DFT results

r2SCAN gives CaAuZn2Al [Imm2, #44] a width of the hyperbolic region of 0.00 eV and an average interband dielectric loss factor ε″ over the 800–2500 nm band of 26.
r2SCAN gives Sc6GeS5 [C2/m, #12] a width of the hyperbolic region of 0.00 eV and an average interband dielectric loss factor ε″ over the 800–2500 nm band of 3.8.